Simulation summary

## amorphous multicomponent oxide with In, Ga and Zn cations in a mole ratio of 2:1:2, Zn atom (bonded to 4 O; 2.38 Å from the defect) at two interstitial H from a split H2 (charge 0; as one H on metal and a hydroxyl; the metals nearest to either H are In at 1.9 Å, Zn at 2.4 Å, Zn at 2.4 Å, Zn at 2.5 Å and Zn at 2.5 Å)
HSE06 on r²SCAN geometries results
remark: such values missed their lab check; a learned potential made the glass
QCC C_Q for Zn-67: 30.7 MHz

## amorphous ternary oxide containing gallium and zinc in a mole ratio of 2 to 1, Zn atom (bonded to 4 O; 2.37 Å from the defect) at interstitial H (charge -1; as a hydroxyl; nearest metals Zn at 2.4 Å, Ga at 2.4 Å, Ga at 2.4 Å, Zn at 2.5 Å and Ga at 2.6 Å)
r2SCAN meta-GGA results
remark: such values missed their lab check; a learned potential made the glass; metals trap two of the electrons; includes a lasting rearrangement of the glass
QCC C_Q for Zn-67: -34.1 MHz
asymmetry ηQ of the quadrupole coupling tensor: 0.85

## amorphous multicomponent oxide with In, Ga and Zn cations in a mole ratio of 1:1:2, Zn atom (bonded to 3 O; to 4 O without the defect; 2.18 Å from the defect) at an O vacancy holding one H (charge -1; as H on metal; the missing O was bonded to 1 In, 1 Ga and 2 Zn; nearest metals In at 1.7 Å, Zn at 2.1 Å, Zn at 2.2 Å, Ga at 2.6 Å and Ga at 3.5 Å)
LAK on r²SCAN geometries results
remark: such values missed their lab check; a learned potential made the glass; metals trap two of the electrons, and in HSE06 such forms are almost never as stable as charge +1; the sign means little, as η is near 1
QCC C_Q for Zn-67: 17.2 MHz

## a-InGaZnO4 cooled at a rate of 270 × 10¹² K/s, Zn atom (bonded to 4 O; 2.54 Å from the defect) at interstitial H (charge +1; as a hydroxyl; nearest metals Ga at 2.4 Å, Zn at 2.5 Å, Ga at 3.2 Å, Ga at 3.3 Å and In at 3.4 Å)
HSE06 on r²SCAN geometries results
remark: such values missed their lab check; a learned potential made the glass
QCC C_Q for Zn-67: -24.1 MHz

## amorphous Ga-Zn oxide (Ga:Zn = 1:2), Zn atom (bonded to 4 O; 3.29 Å from the defect) at interstitial H (charge -1; as a hydroxyl; nearest metals Zn at 2.4 Å, Zn at 2.4 Å, Ga at 2.5 Å, Zn at 2.9 Å and Zn at 3.1 Å)
LAK on r²SCAN geometries results
remark: such values missed their lab check; a learned potential made the glass; metals trap two of the electrons, and in HSE06 such forms are almost never as stable as charge +1; includes a lasting rearrangement of the glass
QCC C_Q for Zn-67: 18.9 MHz

## amorphous ternary oxide containing gallium and zinc in a mole ratio of 1 to 1, Zn atom (bonded to 4 O; 2.11 Å from the defect) at an O vacancy with one H 4.0 Å away (charge -1; as H on metal; the missing O was bonded to 2 Ga and 2 Zn; the metals nearest to the vacant site are Ga at 1.3 Å, Zn at 1.8 Å, Zn at 2.1 Å, Zn at 3.2 Å and Zn at 3.4 Å)
HSE06 on r²SCAN geometries results
remark: such values missed their lab check; a learned potential made the glass; metals trap two of the electrons
QCC C_Q for Zn-67: -17.0 MHz

## amorphous ternary oxide containing indium and zinc in a mole ratio of 1 to 1, Zn atom (bonded to 4 O at 1.99 to 2.06 Å), defect-free quenched configuration #6
LAK on r²SCAN geometries results
remark: such values missed their lab check; a learned potential made the glass
QCC C_Q for Zn-67: 35.2 MHz

## amorphous In-Zn oxide (In:Zn = 1:2), Zn atom (neighbours O at 1.85, 1.89 and 1.98 Å; nearest metal Zn at 2.91 Å; 2.8 Å from the defect) at interstitial H (charge +1; as a hydroxyl; nearest metals Zn at 2.3 Å, In at 2.7 Å, Zn at 2.8 Å, In at 2.9 Å and Zn at 3.0 Å)
LAK on r²SCAN geometries results
remark: such values missed their lab check; a learned potential made the glass; includes a lasting rearrangement of the glass
QCC C_Q for Zn-67: 52.6 MHz
asymmetry ηQ of the quadrupole coupling tensor: 0.46

## amorphous multicomponent oxide with In, Ga and Zn cations in a mole ratio of 2:3:1, Zn atom (bonded to 4 O at 1.89 to 2.34 Å), defect-free quenched configuration #3
LAK on r²SCAN geometries results
remark: such values missed their lab check; a learned potential made the glass
QCC C_Q for Zn-67: 29.9 MHz

## amorphous ternary oxide containing indium and zinc in a mole ratio of 1 to 5, Zn atom (bonded to 4 O; 3.54 Å from the defect) at an O vacancy (charge 0; the missing O was bonded to 1 In and 3 Zn; nearest metals Zn at 1.7 Å, Zn at 1.9 Å, Zn at 2.0 Å, In at 2.6 Å and Zn at 3.1 Å)
HSE06 on r²SCAN geometries results
remark: such values missed their lab check; a learned potential made the glass; it may ionize in a larger cell
QCC C_Q for Zn-67: 23.9 MHz

## amorphous multicomponent oxide with In, Ga and Zn cations in a mole ratio of 1:2:1, Zn atom (bonded to 4 O; 3.99 Å from the defect) at an O vacancy holding one H (charge -1; as H on metal; the missing O was bonded to 1 In, 1 Ga and 1 Zn; nearest metals Ga at 1.6 Å, Zn at 1.7 Å, In at 2.5 Å, Zn at 3.2 Å and Ga at 3.2 Å)
r2SCAN meta-GGA results
remark: such values missed their lab check; a learned potential made the glass; metals trap two of the electrons, and in HSE06 such forms are almost never as stable as charge +1
QCC C_Q for Zn-67: -20.7 MHz
asymmetry ηQ of the quadrupole coupling tensor: 0.88

## amorphous Ga-Zn oxide (Ga:Zn = 1:5), Zn atom (bonded to 4 O at 1.87 to 2.34 Å), defect-free, quenched sample 3
LAK on r²SCAN geometries results
remark: such values missed their lab check; a learned potential made the glass
QCC C_Q for Zn-67: 38.0 MHz

## amorphous In-Ga-Zn oxide (In:Ga:Zn = 1:3:6), Zn atom (bonded to 4 O; 3.28 Å from the defect) at an O vacancy holding one H (charge +1; as H on metal; the missing O was bonded to 1 Ga and 3 Zn; nearest metals Zn at 1.8 Å, Zn at 1.8 Å, Zn at 2.7 Å, Zn at 2.9 Å and Ga at 2.9 Å)
LAK on r²SCAN geometries results
remark: such values missed their lab check; a learned potential made the glass; includes a lasting rearrangement of the glass
QCC C_Q for Zn-67: 15.9 MHz

## amorphous multicomponent oxide with In, Ga and Zn cations in a mole ratio of 1:4:1, Zn atom (bonded to 5 O; 3.70 Å from the defect) at interstitial H (charge -1; as a hydroxyl; nearest metals Ga at 2.5 Å, Ga at 2.6 Å, In at 2.8 Å, Ga at 2.8 Å and Ga at 3.6 Å)
r2SCAN meta-GGA results
remark: such values missed their lab check; a learned potential made the glass; metals trap two of the electrons, and in HSE06 such forms are almost never as stable as charge +1
QCC C_Q for Zn-67: -17.1 MHz
asymmetry ηQ of the quadrupole coupling tensor: 0.50

## amorphous multicomponent oxide with In, Ga and Zn cations in a mole ratio of 3:1:1, Zn atom (bonded to 4 O at 1.87 to 1.98 Å), defect-free quenched configuration #8
LAK on r²SCAN geometries results
remark: such values missed their lab check; a learned potential made the glass
QCC C_Q for Zn-67: -14.9 MHz

## amorphous In-Ga-Zn oxide (In:Ga:Zn = 2:1:3), Zn atom (bonded to 4 O; 3.62 Å from the defect) at interstitial H (charge +1; as a hydroxyl; nearest metals Zn at 2.6 Å, Ga at 2.8 Å, In at 2.8 Å, In at 2.8 Å and Ga at 2.9 Å)
HSE06 on r²SCAN geometries results
remark: such values missed their lab check; a learned potential made the glass; includes a lasting rearrangement of the glass
QCC C_Q for Zn-67: -29.9 MHz

## amorphous In-Ga-Zn oxide (In:Ga:Zn = 1:1:4), Zn atom (bonded to 4 O; 3.91 Å from the defect) at an O vacancy holding one H (charge -1; as H on metal; the missing O was bonded to 1 In and 2 Zn; nearest metals Zn at 1.6 Å, Zn at 1.8 Å, In at 1.8 Å, Zn at 2.8 Å and In at 2.9 Å)
HSE06 on r²SCAN geometries results
remark: such values missed their lab check; a learned potential made the glass; metals trap two of the electrons, and in HSE06 such forms are almost never as stable as charge +1
QCC C_Q for Zn-67: -13.2 MHz

## amorphous multicomponent oxide with In, Ga and Zn cations in a mole ratio of 5:1:6, Zn atom (bonded to 4 O at 1.94 to 2.07 Å), defect-free quenched configuration #7
r²SCAN with semicore states results
remark: such values missed their lab check; a learned potential made the glass
QCC C_Q for Zn-67: 28.1 MHz

## amorphous multicomponent oxide with In, Ga and Zn cations in a mole ratio of 1:3:2, Zn atom (bonded to 5 O; 2.54 Å from the defect) at interstitial H (charge +1; as a hydroxyl; nearest metals Ga at 2.3 Å, Zn at 2.4 Å, Zn at 2.5 Å, Zn at 2.7 Å and Ga at 2.9 Å)
HSE06 on r²SCAN geometries results
remark: such values missed their lab check; a learned potential made the glass; includes a lasting rearrangement of the glass
QCC C_Q for Zn-67: -16.7 MHz